Computed values

crystal  case  theory  remark  result
surface-hydroxylated m-HfO2(-111) (2.3 OH_t and 2.3 OH_br per nm²)  C atom (in C6H16HfN2; bonded to 3 H and N; C-N 1.45 Å) of the adsorbed product of the step O-H* + O-Hf(NEtMe)3* → (O)2Hf(NEtMe)2* + HNEtMe (earlier: Hf(NEtMe)4 binds at O-H and loses NEtMe as HNEtMe), surface coverage 0.76 nm⁻²  PBEsol ΔSCF on r²SCAN+rVV10 geometries  not checked against measurements; the product may have lower forms  core-level shift of C 1s, referenced to C bonded to 3 H and N in isolated Hf(NEtMe)4, mean of 4 such atoms -0.20 eV
diamond (C)  Mg at a substitutional site neighboring As at a substitutional site, charge -1, atom: C with 3 C at 1.47 to 1.52 Å and 1 Mg at 1.82 Å, 1.8 Å from the defect  PBEsol ΔSCF on r²SCAN geometries  such values missed their lab check; one k-point can split like atoms by about 0.3 eV  ΔE_B(C 1s) relative to the perfect crystal -3.62 eV
pristine Ag(111)  C atom (in C2H5; bonded to 3 H and C) of the adsorbed product of the step ZnEt2 → ZnEt* + Et*, surface coverage 0.87 nm⁻²  PBEsol ΔSCF on r²SCAN+rVV10 geometries  not checked against measurements; the product may have lower forms  ΔBE (C 1s, adsorbate-free surface WF added) vs. C bonded to 3 H and C in DEZn gas -1.73 eV
bare Ru(0001)  C atom (in CH3; bonded to 3 H, and to 3 Ru of the surface) of the adsorbed product of the step SiMe3* → SiMe2* + Me* (earlier: SiMe3(NMe2) dissociates at its bond to NMe2), coverage 0.99 per nm²  PBEsol ΔSCF on r²SCAN+rVV10 geometries  not checked against measurements; the product may have lower forms  core-level C 1s binding-energy shift (relative to C bonded to 3 H and Si in gaseous SiMe3(NMe2), after adding the adsorbate-free surface's work function) -0.26 eV
SiO2 on polar 4H-SiC surfaces  C atom (bonded to 3 Si at 1.79 to 1.80 Å; 2.4 Å from the defect's centre; 1.0 Å into the 4H-SiC from the interface at the Si face (0001) of 4H-SiC) at a Si vacancy with added 2 H (charge -1; spin moment 1 μB; 3.4 Å into the 4H-SiC from the interface at the Si face (0001) of 4H-SiC) in a stack  r²SCAN ΔSCF on HSE06 geometries  atoms' shifts narrowly missed their lab check; one small model of the interface; the mean of any spin-split line  C 1s binding energy minus its average over interior sites of the 4H-SiC without the defect -1.89 eV
unterminated 4H-SiC(11-20) surface  C atom (in CH3; bonded to 3 H, and to Si of the surface) of reacted InMe3 (split into CH3In (on C and Si), CH3 (on Si) and CH3 (on C)), surface coverage 0.93 nm⁻²  r²SCAN ΔSCF on r²SCAN+rVV10 geometries  not checked against measurements; other products may be lower  C 1s CLS (ref.: C bonded to 3 H and In in InMe3 gas) -0.65 eV; C 1s ΔE_i, initial-state part, relative to C bonded to 3 H and In in gaseous TMIn 0.66 eV; relaxation contribution to the C 1s BE shift relative to C bonded to 3 H and In in the free InMe3 molecule -1.31 eV
bare MgO(100) surface  C atom (bonded to 3 H and N; one of 8 alike) of intact adsorbed Ti(NMe2)4, surface coverage 0.71 nm⁻²  r²SCAN ΔSCF on r²SCAN+rVV10 geometries  not checked against measurements  core-level C 1s binding-energy shift relative to C bonded to 3 H and N in gaseous Ti(NMe2)4, a mean over 8 such atoms -0.71 eV; initial-state part of the C 1s shift (relative to C bonded to 3 H and N in gaseous Ti(NMe2)4, a mean over 8 such atoms) 0.15 eV; final-state (screening) part of the C 1s shift (relative to C bonded to 3 H and N in gaseous Ti(NMe2)4, a mean over 8 such atoms) -0.86 eV
hydroxylated (111) surface of bixbyite-type In2O3 with a bridging OH coverage of 3.4 nm⁻²  C atom (in C12H33HfN4; bonded to 3 H and N; C-N 1.46 Å; one of 3 alike) of reacted Hf(NEtMe)4 (turned into C12H33HfN4 (with H from the slab, on O)), surface coverage 0.56 nm⁻²  PBEsol ΔSCF on r²SCAN+rVV10 geometries  not checked against measurements; other products may be lower  core-level shift of C 1s, referenced to C bonded to 3 H and N in isolated Hf(NEtMe)4, mean of 4 such atoms -0.83 eV
hydroxylated monoclinic ZrO2(-111), with 4.5 bridging OH per nm²  C atom (bonded to 2 H, N and C; one of 4 alike) of intact adsorbed SiH2(NEt2)2, coverage 0.75 per nm²  PBEsol ΔSCF on r²SCAN+rVV10 geometries  not checked against measurements; a bond of the surface opens  C 1s XPS binding-energy shift from gaseous BDEAS C bonded to 2 H, N and C -1.23 eV
Ir(111)-(2×2) with 0.25 ML of O in fcc sites  C atom (bonded to 3 H and N; one of 6 alike) of intact adsorbed SiH(NMe2)3, surface coverage 0.98 nm⁻²  PBEsol ΔSCF on r²SCAN+rVV10 geometries  not checked against measurements; at best metastable, as a reacted form is lower  work-function-corrected C 1s BE shift (adsorbate-free surface Φ added) relative to C coordinated to 3 H and one N in tris(dimethylamino)silane (TDMAS) vapor -0.24 eV
gaseous fluoromethane (CH3F)  C atom (bonded to 3 H and F), isolated, in vacuum  all-electron r²SCAN ΔSCF on r²SCAN+rVV10 geometries  -  C 1s chemical shift referenced to the carbon atom bonded to 4 H in the free CH4 molecule 2.72 eV
bare Rh(111)  C atom (bonded to H, 2 C and Co, and to Rh of the surface) of intact adsorbed CoCp2, coverage 1.01 per nm²  r²SCAN ΔSCF on r²SCAN+rVV10 geometries  not checked against measurements; partly dissociated, with a bond stretched by over 18%; includes a rearrangement of the slab  XPS chemical shift of C 1s vs. C bonded to 4 H in CH4(g) (adsorbate-free surface work function added) -1.34 eV; C 1s binding-energy shift excluding final-state relaxation, with the pre-adsorption surface work function added (reference: C bonded to 4 H in gas-phase CH4) 2.89 eV; final-state (FS) term of the C 1s CLS (ref. C bound to 4 H in CH4 gas, adsorbate-free surface WF added) -4.23 eV
pristine Pd(111)  C atom (in CH3; bonded to 3 H, and to Pd of the surface; one of 2 alike) of reacted GaMe3 (split into CH3Ga (on Pd) and 2 × CH3 (on Pd)), surface coverage 0.95 nm⁻²  r²SCAN ΔSCF on r²SCAN+rVV10 geometries  not checked against measurements; other products may be lower  E_B(C 1s) + Φ(adsorbate-free surface) − E_B(C 1s, C bonded to 3 H and Ga in gas-phase GaMe3) -1.44 eV; initial-state part of the C 1s shift (relative to C bonded to 3 H and Ga in gaseous GaMe3, after adding the adsorbate-free surface's work function) 1.71 eV; final-state (screening) part of the C 1s shift (relative to C bonded to 3 H and Ga in gaseous GaMe3, after adding the adsorbate-free surface's work function) -3.15 eV
(101) surface of α-cristobalite SiO2 with a single-silanol density of 4.9 nm⁻²  C atom (in C5H15N2O3Sn; bonded to 3 H and N; one of 4 alike) of the adsorbed product of the step O-SnMe(NMe2)2* + O3 → O-Sn(NMe2)2(OOOMe)* (earlier: SnMe(NMe2)3 binds at O-H and loses NMe2 as HNMe2), surface coverage 0.61 nm⁻²  r²SCAN ΔSCF on r²SCAN+rVV10 geometries  not checked against measurements; the product may have lower forms  core-level C 1s binding-energy shift (relative to C bonded to 3 H and N in gaseous SnMe(NMe2)3) 0.53 eV; initial-state part of the C 1s shift (relative to C bonded to 3 H and N in gaseous SnMe(NMe2)3) 1.12 eV; final-state (screening) part of the C 1s shift (relative to C bonded to 3 H and N in gaseous SnMe(NMe2)3) -0.59 eV
pristine Mo(110)  C atom (bonded to 2 H, N and C; one of 4 alike) of intact adsorbed Zr(NEtMe)4, surface coverage 0.65 nm⁻²  r²SCAN ΔSCF on r²SCAN+rVV10 geometries  not checked against measurements  core-level C 1s binding-energy shift (relative to C bonded to 2 H, N and C in gaseous Zr(NEtMe)4, after adding the adsorbate-free surface's work function) -0.53 eV; initial-state part of the C 1s shift (relative to C bonded to 2 H, N and C in gaseous Zr(NEtMe)4, after adding the adsorbate-free surface's work function) 1.93 eV; final-state (screening) part of the C 1s shift (relative to C bonded to 2 H, N and C in gaseous Zr(NEtMe)4, after adding the adsorbate-free surface's work function) -2.46 eV
bare AlN(10-10)  C atom (in C6H18N3Ti; bonded to 3 H and N; C-N 1.47 Å; one of 5 alike) of the adsorbed product of the step Ti(NMe2)4 → Ti(NMe2)3* + NMe2*, coverage 1.08 per nm²  r²SCAN ΔSCF on r²SCAN+rVV10 geometries  not checked against measurements; the product may have lower forms  core-level C 1s binding-energy shift relative to C bonded to 3 H and N in gaseous Ti(NMe2)4, a mean over 8 such atoms 0.01 eV; initial-state part of the C 1s shift (relative to C bonded to 3 H and N in gaseous Ti(NMe2)4, a mean over 8 such atoms) 1.26 eV; final-state (screening) part of the C 1s shift (relative to C bonded to 3 H and N in gaseous Ti(NMe2)4, a mean over 8 such atoms) -1.25 eV